Computed values

F on O's site in amorphous In-Zn oxide (In:Zn = 1:2), at an O site originally bonded to Zn at 2.02 Å, In at 2.09 Å, In at 2.13 Å, Zn at 2.22 Å, Fermi level at the conduction band minimum, against ½F2 and ½O2 / DD-PBE0 (remark: a learned potential made the glass; not checked against measurements; one site in one model; may include the glass's own relaxation; the ion has left its site, so it's more like an interstitial near a neutral vacancy) / E_f (q = -1) -0.58 eV